Calculations on the reaction Ru(cymene)(chd)* → Ru(cyclo[C(CH(CH3)2)CHCHC(CH2)CHCH])(chd)* + H* on Ru(0001) precovered with 10.1 H per nm² (1.59 nm² cell, chd: 1,3-cyclohexadiene, cymene: p-cymene) with rev-vdW-DF2 (remark: this method missed its lab check on clean surfaces' barriers; the search may have missed a lower arrangement of the layer) yield an activation energy from the adsorbed reactant of 0.37 eV and a coverage-induced shift of the transition-state energy from its clean-surface value, both relative to the gas phase of 0.45 eV.